Calculated properties

α-cristobalite SiO2(101) surface with 4.9 single silanol groups/nm², reaction O-Sn(tBu)(NMe2)2* + NH3 → O-Sn(tBu)(NH2)(NMe2)* + HNMe2 (co-reactant's ligand exchange; following O-H* + Sn(tBu)(NMe2)3 → O-Sn(tBu)(NMe2)2* + HNMe2; the grafted Sn is bonded to one O of the surface), in-plane supercell area of 1.63 nm²
functional: HSE06-D3(BJ)//r2SCAN+rVV10 with a CCSD(T) cluster correction
remark: not checked against measurements
adsorption energy before reaction (negative if bound): -0.66 eV
reaction energy (from the separated reactants to the separated products): 0.01 eV
reaction energy (from the separated reactants to the adsorbed products, before desorption): -0.39 eV
desorption energy of the gaseous product: 0.41 eV